When a surface Ir atom (bonded to 9 Ir, and to Mg of the adsorbate; level with the adsorbate-free surface's top heavy atom; one of 3 alike) beside reacted MgCp2 (split into C5H5Mg (on Ir) and C5H5 (on Ir)) on clean Ir(111) surface (at a coverage of 0.98/nm²) is calculated with RPBE ΔSCF on r2SCAN+rVV10 geometries (remark: its lab check passed, but had no case like this; other products may be lower), the Ir 4f7/2 core-level binding energy (CLBE, Fermi-level reference, aligned to one measured peak) is 60.31 eV and the XPS chemical shift of Ir 4f7/2 from the substrate component is -0.50 eV.